Calculated properties

According to r²SCAN+rVV10, rhombohedral Ba2PdZn [#160] has a crystallographic density Dx of 5.00 g/cm^3 and a cohesive energy per atom of 3.07 eV/atom. According to r²SCAN+rVV10, monoclinic CsCd2I5 [#11] has a volume per atom of 43.0 A^3/atom. According to r²SCAN+U, cubic manganese gallate (MnGa2O4) [#227] has a phonon mean free path at 50% cumulative lattice thermal conductivity at 300 K (BTE, r2SCAN+U) of 109.6 nm, a relative weight of four-phonon processes in the scattering of heat-conducting phonons at 300 K (r2SCAN+U Boltzmann transport) of 3.7 % and a r2SCAN+U isotope effect P = κ_pure/κ_nat − 1 on the lattice thermal conductivity at 300 K of 0.8 %. At the G0W0 from r²SCAN, with spin-orbit coupling where it matters, at 300 K level, orthorhombic SrCaSi [#62] shows a m*_DOS (holes, G0W0) of 1.57 mₑ.